Computed values

formula	symmetry	functional	result
Pd2VAl	P4/mmm, #123	r²SCAN	V/N 14.4 Å^3/atom
MoCo3Ga2	P4/mmm	r²SCAN	unsigned quadrupole coupling constant (QCC) of Ga 6.45 MHz; Ga NQR frequency ν_NQR (highest line) 3.22 MHz